Calculated properties

- HfO2 (Pca21), Si on Hf's site next to Ta on Hf's site, charge -2, spin 1/2, about C1 symmetry, nucleus: Hf with 7 O at 2.01 to 2.38 Å, 3.36 Å from the atom with the most spin: PBEsol on HSE06 geometries (remark: the electron may be partly the host's own) net spin on the atom (in its Voronoi cell) 0.008 electrons
- 4H-SiC, B_C–Mg_Si, 4H polytype, charge -2, spin 1/2, on the quasi-cubic site of C and the quasi-cubic site of Si, about C3v symmetry, nucleus: Si with 4 C at 1.89 to 1.91 Å, 2.89 Å from the atom with the most spin: r2SCAN on HSE06 geometries net spin on the atom (in its Voronoi cell) 0.004 electrons